With DFT-r2SCAN, we obtain for Al4 As4 In1 N1 (Imm2) a mean distance from Al to its nearest neighbour of 2.158 Å.

Calculations on Cl6 Cu2 Ge1 (R-3) with r2SCAN+D3(BJ) (remark: doubtful) yield a hole mass (harmonic mean over directions) of 3.911 m_e.